When the etch step (*N)2SiF2 + HCl(g) → (*N)SiClF2 + *NH (HCl breaking the Si-N back bond; once the site has reacted with 1 HF) on Si3N4 (amorphous, surface F: 4.3 nm⁻², surface NH: 4.3 nm⁻²) (1.16 nm² slab cell, reaction at the Si with starting bonds of 1.58 and 1.58 Å to F and 1.72 and 1.74 Å to N, of which the 1.72 Å one is cleaved) is calculated with rev-vdW-DF2//r²SCAN+rVV10 (remark: r2SCAN+rVV10 missed its lab check on barriers; its edge-sharing tetrahedra may be unusually reactive; one patch of a glass that a learned potential made; one site of one small amorphous model; the surface is metastable, as it has a lower form), the energy barrier from the adsorbed reactants to the transition state is 1.03 eV, the transition-state energy relative to the separated reactants is 0.72 eV and the E_a (reverse) is 0.94 eV. When the reaction O-Hf(NEtMe)3* + tBuOH → O-Hf(NEtMe)2(OtBu)* + HNEtMe (co-reactant's ligand exchange; following O-H* + Hf(NEtMe)4 → O-Hf(NEtMe)3* + HNEtMe; the grafted Hf is bonded to one O and one OH of the surface) on low-cristobalite SiO2(101) with 4.9 single silanol groups per square nanometre (periodic surface cell, 1.63 nm²) is calculated with RPBE//r²SCAN+rVV10 (remark: r2SCAN+rVV10 missed its lab check on barriers; a higher saddle may lie on the way; a lower path may exist), the activation barrier from the adsorbed state is 0.72 eV, the transition-state energy relative to the separated reactants is 0.66 eV, the activation energy of the reverse reaction starting from the adsorbed products is 0.92 eV and the overall barrier height, largest energy difference between any state and a later, higher one, counting desorption is 0.72 eV. We ran ωB97M-V//r²SCAN+rVV10 with a CCSD(T) cluster correction on the reaction C2H5* → H* + C2H4(g) (β-hydride elimination; the group's β H atom goes to the Si atom that bore the alkyl) at the two atoms of one dimer (Si-C2H5 and Si-H) on H-terminated Si(001)-(2×1) except at the reaction site (periodic surface cell, 2.36 nm²) (remark: not checked against measurements) and found that its ΔE‡ is 3.83 eV and its activation energy of the reverse reaction starting from the adsorbed products is 2.42 eV. When the reaction MoOF4 → MoOF4* (between the inhibitors) at a full inhibitor layer of butanethiol (bound by BuSH → C4H9S* + ½ H2; 5.6 per nm²), less one molecule per cell, on pristine TiN(100) (simulation cell cross-section 1.78 nm²) is calculated with rev-vdW-DF2//r²SCAN+rVV10 (remark: not checked against measurements; the adsorbed precursor is ionized, so this holds only at about one per cell; the reference layer relaxed to a lower form; the top may be a constrained point on the way into the layer), the E_a from the adsorbed state is 0.55 eV. We ran r²SCAN+rVV10 on the etch step (*Si)2GeCl2 + Cl(g) → (*Si)GeCl3 + *Si• (Cl• breaking the Ge-Si back bond, from the Ge side; once the site has reacted with 1 Cl2) on Si0.5Ge0.5(100)(2×1) with one Cl per dimer atom (reactant-state bonds at one Ge centre: r(Ge–Cl) = 2.14/2.24 Å, r(Ge–Si) = 2.37/2.46 Å, cell area = 1.22 nm²) (remark: this method missed its lab check on barriers; includes the strain of a crowded layer; its electronic state is in doubt; one random arrangement of the alloy; semilocal DFT tends to lower or remove radicals' barriers; the etchant has already bound at the start; the path was followed in a higher electronic state; the saddle may be that of another motion) and found that its activation energy from the initial state is 0.10 eV. We ran ωB97M-V//r²SCAN+rVV10 on the reaction C5H13O3Si* + H* → C5H14O3Si at a full inhibitor layer of trimethoxy(propyl)silane (bound by Si(nPr)(OMe)3 + H* → SiC5H13O2* + CH4O; 2.0 per nm²) on OH-terminated amorphous TiO2 (4.1 OH nm⁻²) (simulation cell cross-section 1.46 nm²) (remark: r2SCAN+rVV10 missed its lab check on layers' densities and losses; one patch of a glass that a learned potential made) and found that its energy barrier to reaction is 0.96 eV, its ΔE_rxn to the adsorbed products is 0.88 eV, its reaction energy to the separated products is 2.89 eV and its desorption energy of the gaseous by-product is 2.01 eV. When the reaction Mo(PhEt)2 → C16H19Mo* + H* (by C-H scission; Mo(PhEt)2 = bis(ethylbenzene)molybdenum) at a full inhibitor layer of pyridine (bound by pyridine → C5H4N* + ½ H2; 4.7 per nm²) on clean W(110) (simulation cell cross-section 1.48 nm²) is calculated with rev-vdW-DF2//r²SCAN+rVV10 (remark: not checked against measurements; the inhibitors move aside, over an unknown barrier), the E_a from the adsorbed state is 2.17 eV. When the etch step *Cu + *I → CuI(g) (the Cu is an adatom, and takes I from the terrace) on Cu(111) with 1.1 I/nm² on the terrace (0.88 nm^2 surface supercell) is calculated with r²SCAN+rVV10 (remark: not checked against measurements; a higher saddle may lie on the way), the kinetic barrier is 0.04 eV, the E_a,rev (from the adsorbed products) is 0.14 eV and the maximum energy climb along the path through desorption, from any state to a later one is 3.11 eV. We ran rev-vdW-DF2//r²SCAN+rVV10 on the reaction RuCp2 → C10H9Ru* + H* (by C-H scission; RuCp2 = bis(cyclopentadienyl)ruthenium) on clean Mo(110) (simulation cell cross-section 1.12 nm²) (remark: r2SCAN+rVV10 missed its lab check on barriers; crowded by its periodic images; the adsorbed molecule has a nearly broken bond) and found that its E_a from the adsorbed state is 0.61 eV. We ran rev-vdW-DF2//r²SCAN+rVV10 on the reaction Ru(C6H6)(chd) → Ru(C6H6)* + chd (Ru(C6H6)(chd) = (benzene)(1,3-cyclohexadiene)ruthenium) on amorphous WO3 with 4.1 OH/nm² (model of the native oxide on W) (simulation cell cross-section 1.46 nm²) (remark: r2SCAN+rVV10 missed its lab check on barriers; a lower path may exist; from a constrained structure, not a true saddle; its electronic state is in doubt; may be too low, as electrons probably enter the slab's coarsely sampled conduction band; one patch of a glass that a learned potential made) and found that its E_a from the adsorbed state is 1.68 eV and its transition-state energy relative to the separated reactants is 0.82 eV. We ran HSE06-D3(BJ)//r²SCAN+rVV10 on the reaction Cl* + H* → HCl(g) (recombinative desorption) at the two atoms of one dimer (Si-Cl and Si-H) on H-passivated Si(001)-2×1, except at the reaction site, with a single C atom in the closest non-bonded top-layer site of the same type (periodic surface cell, 2.36 nm²) (remark: r2SCAN+rVV10 missed its lab check on barriers; the saddle may be that of another motion) and found that its ΔE‡ is 2.68 eV, its activation energy of the reverse reaction starting from the adsorbed products is 0.00 eV and its overall barrier height, largest energy difference between any state and a later, higher one, counting desorption is 2.98 eV. When the ligand transfer F* + HCl → Cl* + HF, which hands Cl to a top Al atom (originally bonded to 4 F and 2 O) on amorphous AlOF (1.39 nm² cell) is calculated with ωB97M-V//r²SCAN+rVV10 (remark: r2SCAN+rVV10 missed its lab check on barriers; a higher saddle may lie on the way; one site of one small amorphous model; the barrier may be largely the molecule's release from another site; the saddle may be that of another motion; the starting site has a lower form), the intrinsic activation energy (relative to the adsorbed reactant) is 0.79 eV, the transition-state energy relative to the separated reactants is 0.20 eV, the E_a,rev (from an intermediate) is 0.59 eV and the maximum energy climb along the path through desorption, from any state to a later one is 0.87 eV. We ran r²SCAN+rVV10 on the etch step *HfF4 + HCl(g) → *HfF4-Cl + H (on 1 O) (HCl splitting its H-Cl bond) on amorphous HfO2 with 6.7 F per nm² (at a site where one Hf atom starts bonded to O at 1.96, O at 2.03, O at 2.03, F at 2.16, F at 2.18, F at 2.25, F at 2.43 Å, 1.19 nm² cell) (remark: not checked against measurements; a barrierless path may exist; a higher saddle may lie on the way; one patch of a glass that a learned potential made; one site of one small amorphous model; the saddle covers only a later part of the step; the saddle may be that of another motion; the surface is metastable, as it has a lower form) and found that its activation energy from the initial state is 0.44 eV and its transition-state energy relative to the separated reactants is -0.62 eV. We ran optB88-vdW//r²SCAN+rVV10 on the reaction [C4H11O3P]* + Ru(PhEt)(Et-chd) → [C4H11O3P]Ru(PhEt)* + Et-chd (Ru(PhEt)(Et-chd) = (1-ethyl-1,4-cyclohexadiene)(ethylbenzene)ruthenium) at a full inhibitor layer of butylphosphonic acid (bound by BuPO3H2 → PC4H10O3* + ½ H2; 5.7 per nm²) on clean Ru(0001) (simulation cell cross-section 1.57 nm²) (remark: not checked against measurements; crowded by its periodic images; from a constrained structure, not a true saddle; its electronic state is in doubt; the reference layer relaxed to a lower form) and found that its E_a from the adsorbed state is 7.02 eV. We ran ωB97M-V//r²SCAN+rVV10 on the ligand transfer F* + Si(CH3)3(NMe2) → NMe2* + SiF(CH3)3, which hands NMe2 to a top Al atom (originally bonded to 3 O and 3 F) on fluorine-passivated α-Al2O3(0001) with 15.3 fluorine atoms per nm² (1.37 nm^2 surface supercell) (remark: r2SCAN+rVV10 missed its lab check on barriers; a higher saddle may lie on the way; a surface atom is also pulled from its site) and found that its intrinsic activation energy (relative to the adsorbed reactant) is 2.47 eV, its transition-state energy relative to the separated reactants is 1.93 eV and its E_a,rev (from the adsorbed products) is 0.53 eV. We ran RPBE//r²SCAN+rVV10 on the reaction NH3(g) → NH2* + H* (dissociative adsorption) at the two atoms of one dimer (bare Ge and bare Ge) on H-terminated Ge(001)-(2×1) except at the reaction site (periodic surface cell, 2.56 nm²) (remark: r2SCAN+rVV10 missed its lab check on barriers) and found that its activation barrier from the adsorbed state is 1.32 eV, its transition-state energy relative to the separated reactants is 0.67 eV and its energy barrier of the reverse step is 1.15 eV.